{"compound": "O substituting for Se in an isolated 2H-WSe2 monolayer biaxially stretched by 2%", "method": "HSE06", "remark": "a lower bound, as the guest's own compounds aren't counted; not checked against measurements", "formation energy when neutral (W-rich, with O from O2 gas) [eV]": -1.99, "formation energy when neutral (Se-rich, with O from O2 gas) [eV]": -1.03}
{"compound": "C substituting for S in an isolated 2H-MoS2 monolayer biaxially stretched by 2%", "method": "rev-vdW-DF2", "remark": "a lower bound, as the guest's own compounds aren't counted; not checked against measurements", "formation energy when neutral (Mo-rich, with C from graphite) [eV]": 2.41, "formation energy when neutral (S-rich, with C from graphite) [eV]": 3.73}